Calculated properties

We ran r²SCAN on ThOS [P4/nmm] and found that its formation energy is -3.36 eV/atom.